Computed values

When grossite (CaAl₄O₇) is calculated with diffusion Monte Carlo on cohesion (with LDA's fixed nodes, against r2SCAN), the ΔE_coh (DMC − DFT) is -0.02 eV atom⁻¹. We ran diffusion Monte Carlo on cohesion (with LDA's fixed nodes, against r2SCAN) on LiCaMgSiN₃ (space group C2/m, #12) and found that its ΔE_coh (DMC − DFT) is -0.05 eV atom⁻¹. When CaBePH (space group P3m1, #156) is calculated with diffusion Monte Carlo on cohesion (with LDA's fixed nodes, against r2SCAN), the ΔE_coh (DMC − DFT) is -0.21 eV atom⁻¹. We ran diffusion Monte Carlo on cohesion (with LDA's fixed nodes, against r2SCAN) on beta-Si₃N₄ and found that its ΔE_coh (DMC − DFT) is 0.05 eV atom⁻¹. When Al₅O₃N₃ (space group Pmm2, #25) is calculated with diffusion Monte Carlo on cohesion (with LDA's fixed nodes, against r2SCAN), the ΔE_coh (DMC − DFT) is 0.00 eV atom⁻¹. We ran diffusion Monte Carlo on cohesion (with LDA's fixed nodes, against r2SCAN) on Na₂SiP₂ (space group Ibam, #72) and found that its ΔE_coh (DMC − DFT) is -0.03 eV atom⁻¹. When KMgBr₃ (space group Pnma, #62) is calculated with diffusion Monte Carlo on cohesion (with LDA's fixed nodes, against r2SCAN), the ΔE_coh (DMC − DFT) is 0.08 eV atom⁻¹. We ran diffusion Monte Carlo on cohesion (with LDA's fixed nodes, against r2SCAN+rVV10) on MgCN₂ (space group R3̄m, #166) and found that its ΔE_coh (DMC − DFT) is -0.13 eV atom⁻¹. We ran diffusion Monte Carlo on cohesion (with LDA's fixed nodes, against r2SCAN+rVV10) on Ba₂SiSe₄ (space group P2₁/m, #11) and found that its ΔE_coh (DMC − DFT) is -0.18 eV atom⁻¹. When β-B₆O is calculated with diffusion Monte Carlo on cohesion (with LDA's fixed nodes, against r2SCAN), the ΔE_coh (DMC − DFT) is -0.14 eV atom⁻¹. We ran diffusion Monte Carlo on cohesion (with LDA's fixed nodes, against r2SCAN+rVV10) on SrBeF4 (space group P21/c) and found that its ΔE_coh (DMC − DFT) is -0.09 eV atom⁻¹. We ran diffusion Monte Carlo on cohesion (with LDA's fixed nodes, against r2SCAN+rVV10) on Mg₃Se₂S (space group P3̄m1, #164) and found that its ΔE_coh (DMC − DFT) is -0.15 eV atom⁻¹.